## Po2Se3S in C2/m, No. 12
r²SCAN+rVV10 results
zz component of the S electric-field-gradient tensor in its principal axis system: -2.20 ×10²¹ V/m²
EFG asymmetry parameter η at the S site: 0.13
magnitude of e²qQ/h at the S site: 3.70 MHz
max. NQR freq. (S): 1.86 MHz

## KSrBr3 in R-3
r²SCAN+rVV10 results
zz component of the K electric-field-gradient tensor in its principal axis system: 0.46 ×10²¹ V/m²
EFG asymmetry parameter η at the K site: 0.00
magnitude of e²qQ/h at the K site: 0.668 MHz
max. NQR freq. (K): 0.334 MHz
zz component of the Sr electric-field-gradient tensor in its principal axis system: 0.60 ×10²¹ V/m²
EFG asymmetry parameter η at the Sr site: 0.00

## Mg2Rh4In2B in I4/mmm, No. 139
DFT (r2SCAN) results
zz component of the In electric-field-gradient tensor in its principal axis system: -5.08 ×10²¹ V/m²
EFG asymmetry parameter η at the In site: 0.00
magnitude of e²qQ/h at the In site: 94.8 MHz
max. NQR freq. (In): 15.8 MHz
zz component of the B electric-field-gradient tensor in its principal axis system: 1.86 ×10²¹ V/m²
EFG asymmetry parameter η at the B site: 0.00

## BaPbAl4O8 in Imm2, No. 44
DFT (r2SCAN) results
zz component of the Al electric-field-gradient tensor in its principal axis system: -0.71 ×10²¹ V/m²
EFG asymmetry parameter η at the Al site: 0.99
magnitude of e²qQ/h at the Al site: 2.52 MHz
max. NQR freq. (Al): 0.668 MHz

## La6Pt4Bi in Cmcm, No. 63
DFT (r2SCAN) results
zz component of the Bi electric-field-gradient tensor in its principal axis system: -17.2 ×10²¹ V/m²
EFG asymmetry parameter η at the Bi site: 0.29
magnitude of e²qQ/h at the Bi site: 176 MHz
max. NQR freq. (Bi): 29.1 MHz

## Fr2LiAl3F12 in R-3m
DFT (r2SCAN) results
zz component of the Fr electric-field-gradient tensor in its principal axis system: 2.39 ×10²¹ V/m²
EFG asymmetry parameter η at the Fr site: 0.00
zz component of the Li electric-field-gradient tensor in its principal axis system: -0.033 ×10²¹ V/m²
EFG asymmetry parameter η at the Li site: 0.00
magnitude of e²qQ/h at the Li site: 0.032 MHz
max. NQR freq. (Li): 0.016 MHz

## Mn2Fe in C2/c
DFT (r2SCAN) results
zz component of the Mn electric-field-gradient tensor in its principal axis system: -1.74 ×10²¹ V/m²
EFG asymmetry parameter η at the Mn site: 0.26
magnitude of e²qQ/h at the Mn site: 13.9 MHz
max. NQR freq. (Mn): 4.10 MHz
zz component of the Fe electric-field-gradient tensor in its principal axis system: 1.81 ×10²¹ V/m²
EFG asymmetry parameter η at the Fe site: 0.04

## Rb2TiAt6 in Fm-3m, No. 225
r²SCAN+rVV10 results
zz component of the Rb electric-field-gradient tensor in its principal axis system: 0.00 ×10²¹ V/m²
zz component of the Ti electric-field-gradient tensor in its principal axis system: 0.00 ×10²¹ V/m²
zz component of the At electric-field-gradient tensor in its principal axis system: 64.4 ×10²¹ V/m²
EFG asymmetry parameter η at the At site: 0.00

## Pa2TeO8 in C2/m, No. 12
DFT (r2SCAN) results
zz component of the Pa electric-field-gradient tensor in its principal axis system: -39.5 ×10²¹ V/m²
EFG asymmetry parameter η at the Pa site: 0.65
zz component of the Te electric-field-gradient tensor in its principal axis system: -7.91 ×10²¹ V/m²
EFG asymmetry parameter η at the Te site: 0.21

## Sr2ZnSi2O7 in P-42_1m, No. 113
DFT (r2SCAN) results
zz component of the Sr electric-field-gradient tensor in its principal axis system: -5.44 ×10²¹ V/m²
EFG asymmetry parameter η at the Sr site: 0.02
magnitude of e²qQ/h at the Sr site: 40.1 MHz
max. NQR freq. (Sr): 6.68 MHz
zz component of the Zn electric-field-gradient tensor in its principal axis system: 3.86 ×10²¹ V/m²
EFG asymmetry parameter η at the Zn site: 0.00

## Sc3FeRu2 in P4/mmm
DFT (r2SCAN) results
zz component of the Fe electric-field-gradient tensor in its principal axis system: 6.27 ×10²¹ V/m²
EFG asymmetry parameter η at the Fe site: 0.00
zz component of the Ru electric-field-gradient tensor in its principal axis system: -1.37 ×10²¹ V/m²
EFG asymmetry parameter η at the Ru site: 0.00
magnitude of e²qQ/h at the Ru site: 15.2 MHz
max. NQR freq. (Ru): 4.57 MHz

## Pd2RuO6 in P4_2/mnm, No. 136
DFT (r2SCAN) results
zz component of the Ru electric-field-gradient tensor in its principal axis system: 9.93 ×10²¹ V/m²
EFG asymmetry parameter η at the Ru site: 0.88
magnitude of e²qQ/h at the Ru site: 110 MHz
max. NQR freq. (Ru): 29.8 MHz